* reaction MoH* → Mo* + H* on Mo/N-terminated β-Mo2N(001): rev-vdW-DF2 (remark: this method puts whole depositions too far uphill) Δ$_{r}$E for separately adsorbed species 0.17 eV
* gaseous WF4Cl2⁻, doublet, anion of: dichlorotetrafluorotungsten: ωB97X-D3(BJ) minimum bond angle θ(F–W–F) 87 deg, largest angle subtended at W by two F atoms 179 deg
* amorphous SiO2 with 4.1 OH per nm², tetrakis(dimethylamido)hafnium adsorbed on a full inhibitor layer of bis(dimethylamino)dimethylsilane (bound by SiMe2(NMe2)2 + H* → SiC4H12N* + C2H7N; 2.1 per nm²), less one molecule per cell,, 1.45 nm² cell: rev-vdW-DF2//r2SCAN+rVV10 (remark: not checked against measurements; one patch of a glass that a learned potential made; the reference layer relaxed to a lower form; the slab has a lower form) adsorption energy for molecular (undissociated) adsorption, negative if favorable -0.68 eV
* TaAs (I41md), free-standing 0.59 nm thick (001) film, 4 atomic layers, unlike faces with the top one Ta-terminated, 300 K, current along the less conductive in-plane <100> axis: PBEsol on rescaled r2SCAN geometries (remark: not checked against measurements) ballistic Landauer conductance per width 3.46 G₀/nm, Sharvin conductance per unit cross section G$_{Sh}$/A 0.460 ×10¹⁵ S/m², per-area ballistic conductance ratio (G/A)/(G/A)_bulk 11.4, conductivity relative to bulk at the same constant relaxation time 6.58, majority-spin ballistic conductance fraction G$_{maj}$/(G$_{maj}$ + G$_{min}$) 60 %
* gaseous CF2BrCF2Br, name: 1,2-dibromotetrafluoroethane: CCSD(T)//ωB97X-D3(BJ) (remark: not checked against measurements) adiabatic electron affinity E$_{ea}$ 1.17 eV, VDE of the anion 2.81 eV
* NTi (Fm-3m), unsupported (100) film with a thickness of 0.64 nm, made, 3 atomic layers, with 5.6 H atoms/nm² adsorbed in an ordered layer on the top face: r2SCAN meta-GGA (remark: the adsorbed layer is unstable against desorbing as molecules) z(H) − z(highest film atom) 1.72 angstrom, d$_{min}$(H_ads–Ti) 1.72 angstrom
* the reaction CH3CHC(O)CHCHC* → CH2CHC(O)CHCHC* + H* on Rh(211): optB88-vdW//rev-vdW-DF2 (remark: not checked against measurements) Δ$_{r}$E for separately adsorbed species -0.38 eV
* amorphous In-Ga-Zn-O (In:Ga:Zn = 1:3:6), O atom (bonded to 1 In, 1 Ga and 2 Zn; 2.66 Å from the defect) at an O vacancy holding two H (charge 0; as two H on metals; the missing O was bonded to 1 Ga and 3 Zn; nearest metals Ga at 1.9 Å, Zn at 2.0 Å, Zn at 2.0 Å, Zn at 2.3 Å and Ga at 3.4 Å): LAK on r2SCAN geometries (remark: such values missed their lab check; a learned potential made the glass) ¹⁷O quadrupole coupling C_Q (eQV_zz/h) 3.43 MHz
* sapphire (Al$_{2}$O$_{3}$), $\mathrm{Ru_{Al}}$ defect, net spin 1 μB at charge -2 and 2 μB at charge -3, in a metastable form at charge -2: HISS (remark: one charge is never the lowest (negative U); the carrier changes its orbital on the way; such barriers missed their lab check, and real ones can be far lower) ΔE$_{b}$ for electron capture, q = -2 (classical, from potential energy curves along the configuration coordinate) 0.05 eV, Marcus-theory energy barrier to electron capture, initial charge -2 0.04 eV
* the gas-phase dissociative ionization e⁻ + Mo(NtBu)2H2 → Mo(NtBu)2H⁺ + H + 2 e⁻: ωB97M-V//ωB97X-D3(BJ) (remark: not checked against measurements) thermochemical onset at 0 K 9.68 eV
* Si(100)-(2×1), with one H on each dimer atom, band of the C-H stretch of CH bonded to two C and Hf (5 modes per cell) at the reacting site after the step Si-H* + HfCp(NMe2)3 → Si-Hf(C5H5)(NMe2)2* + HNMe2, 1.2 nm² cell: r2SCAN+rVV10 (remark: the product may have lower forms) intensity-weighted mean harmonic frequency 3213 1/cm, anharmonic frequency (Morse estimate) 3088 1/cm, harmonic frequency with H replaced by D 2380 1/cm
* gas-phase reaction Ca(OtBu)2 → Ca(OH)(OtBu) + Me2C=CH2: ωB97M(2)//PBE0-D3(BJ) (remark: not checked against measurements) Δ‡H at 298 K (one step) 265.9 kJ/mol
* an O vacancy with 2 Al in place of 2 Hf beside it near the interface of amorphous HfO2 on amorphous In2O3, 5.4 Å into the amorphous HfO2 from interface 1: HISS (remark: one site in one model; shallow levels aren't counted; includes a wider rearrangement of the stack) q for E$_{VBM}$ ≤ E$_{F}$ ≤ E$_{CBM}$ in a-In$_{2}$O$_{3}$ 0.00 e
* gaseous SnMe(OMe), name: methoxo(methyl)tin: ωB97M-V//ωB97X-D3(BJ) spin degeneracy of the electronic ground state 1
* a free-standing (111) film of 5 cation layers cut from polar orthorhombic (Pca21) Hf0.5Zr0.5O2, polar axis c, Hf and Zr in alternate planes, with 4 H2O taken up on each face per 45 Å² cell: r2SCAN+rVV10 (remark: not checked against measurements) interlayer relaxation between cation layers 1 and 2 relative to the bulk (numbered from the positive polar surface) 0.9 %, interlayer relaxation between cation layers 2 and 3 relative to the bulk (numbered from the positive polar surface) 0.7 %, interlayer relaxation between cation layers 3 and 4 relative to the bulk (numbered from the positive polar surface) 0.6 %, interlayer relaxation between cation layers 4 and 5 relative to the bulk (numbered from the positive polar surface) 0.4 %
* alpha-N$_{4}$Si$_{3}$, $\mathrm{Cd_{Si}}$ defect, on the 6c site with 4 N neighbours at a mean 1.73 Å: r2SCAN with HSE06 band edges + a polaron self-interaction correction (remark: a charge may not be stable) zero-phonon energy for electron capture at a centre of charge -1 4.28 eV, d$_{FC}$ (electron capture, initial charge state -1) 0.75 eV, average phonon energy ⟨ħω⟩ for electron trapping at a defect of charge -1 95 meV, lower-bound estimate of the Huang–Rhys parameter S for electron trapping in charge state -1 7.8, classical electron capture barrier ΔE$_{b}$ (initial charge -1) 4.17 eV, luminescence band width at 300 K for capture of an electron by the defect with charge -1 0.64 eV